According to GGA-PBEsol, the (110) facet of Sc₃NiZn₂ (space group P4/mmm) (6.8 Å film) has a surface formation energy of 1.49 J m-2.